Simulation summary

* monoclinic Mo₃WSSe₇ (Pm): r2SCAN+D3(BJ) formation enthalpy -0.76 eV per atom
* rhombohedral Ga₄Pd₃Pt (R3): hybrid DFT (HSE06) (remark: doubtful: it includes the strain energy of another functional's geometry) formation enthalpy -0.85 eV per atom
* Ti3Cu2Al4 (C2/m): PET-OMAD-S (machine-learned potential) formation enthalpy -0.34 eV per atom
* monoclinic Al₇Cu₆Pt (P2/m): BEEF-vdW formation enthalpy -0.27 eV per atom
* Nb2Au (I4/mcm): SevenNet-l3i5 (machine-learned potential) formation enthalpy 0.05 eV per atom
* trigonal SnGe₂SSe₂ (P3m1): WC (remark: doubtful: it includes the strain energy of another functional's geometry) formation enthalpy -0.32 eV per atom
* Pt3PdS8 (R-3m): HSE06+D3(BJ) (remark: doubtful: it includes the strain energy of another functional's geometry) formation enthalpy -0.43 eV per atom
* orthorhombic PtAg₂Sr (Cmcm): DFT (r2SCAN) formation enthalpy -0.38 eV per atom
* monoclinic NiPdTi₂Si₄ (Pm): rev-vdW-DF2 (remark: doubtful: it includes the strain energy of another functional's geometry) formation enthalpy -0.51 eV per atom
* trigonal BiTaSrO₆ (P312): DFT (r2SCAN) formation enthalpy -2.36 eV per atom
* cubic SnSc₃ (Pm3̄m): hybrid DFT (HSE06) formation enthalpy -0.41 eV per atom
* AuAg2In4 (C2/m): DFT (r2SCAN) formation enthalpy -0.12 eV per atom
* MgPb2Hg2Te5 (Imm2): DFT (r2SCAN) formation enthalpy -0.36 eV per atom
* orthorhombic In₅Pd₈Ni (Amm2): DFT-PBEsol formation enthalpy -0.43 eV per atom
* cubic Al₂CoRh (Fm3̄m): RPA@r2SCAN formation enthalpy -0.78 eV per atom
* triclinic Hg₂Ba₄AsP₃ (P1), ordered P1 structure with 38% unlike-atom pairs: DFT-PBEsol (remark: doubtful: it relaxed to a cell whose proportions differ from the given one's by over 8%) formation enthalpy -0.89 eV per atom